{"compound": "tetragonal In₆ScLa", "space_group": "No. 123", "system": "biaxially strained by +1.2% in the (001) plane", "method": "SevenNet-l3i5 (machine-learned potential)", "average volume per atom [Å³ per atom]": 25.5}
{"compound": "orthorhombic NbVO₄", "space_group": "No. 65", "system": "external pressure of 16 GPa", "method": "DFT-PBEsol", "average volume per atom [Å³ per atom]": 10.1}
{"compound": "triclinic ordered Mg₀.₂₅Cd₀.₂₅Zn₀.₅O", "space_group": "No. 1", "method": "DFT (LDA)", "ΔH_f [eV atom⁻¹]": -1.73}
{"compound": "orthorhombic Cu₂SeI₂", "space_group": "No. 47", "method": "rev-vdW-DF2", "average volume per atom [Å³ per atom]": 30.6}
{"compound": "monoclinic ordered PbS₀.₂₅Se₀.₂₅Te₀.₅", "space_group": "No. 12", "method": "DFT-PBE", "average volume per atom [Å³ per atom]": 31.8}
{"compound": "monoclinic Cd₃PbSe₄", "space_group": "No. 8", "system": "biaxially strained by +2.4% in the (100) plane", "method": "DFT (LDA)", "remark": "doubtful", "strain energy per atom [meV per atom]": 6.330}
{"compound": "tetragonal NbZrHfVO₈", "space_group": "No. 82", "method": "AM05", "remark": "doubtful: it includes the strain energy of another functional's geometry", "ΔH_f [eV atom⁻¹]": -2.88}
{"compound": "tetragonal Tl₂Te₅", "space_group": "No. 87", "method": "rev-vdW-DF2", "ΔH_f [eV atom⁻¹]": -0.02}
{"compound": "trigonal V₂OF₅", "space_group": "No. 145", "method": "PBE+U", "magnetic moment per atom [μB per atom]": 0.38}
{"compound": "orthorhombic Pb₂SbVO₆", "space_group": "No. 38", "system": "uniaxial [010] strain of +2%", "method": "LAK", "remark": "doubtful: the cells may be in different spin or electronic states, so their differences needn't come from the stated change", "electronic DOS in a window of about ±0.2 eV centered on the Fermi energy [states/eV per atom]": 0.190, "spin polarization near E_F [%]": 77.87, "largest on-site spin moment [Bohr magnetons]": 1.510}
{"compound": "SbNb2BiO10", "space_group": "Pm", "method": "DFT-r2SCAN", "Bi-site bond length averaged over the 6 nearest neighbours [angstrom]": 2.149}
{"compound": "monoclinic Cd₃SSe₂", "space_group": "No. 8", "system": "uniaxial [001] strain of -0.5%", "method": "DFT-r2SCAN", "lattice parameter a [angstrom]": 22.29, "lattice parameter b [angstrom]": 4.290, "c [angstrom]": 6.949, "volumetric mass density [g cm⁻³]": 5.271, "average distance from each atom to its closest neighbor [angstrom]": 2.593, "d_min(Se–first shell) [angstrom]": 2.636}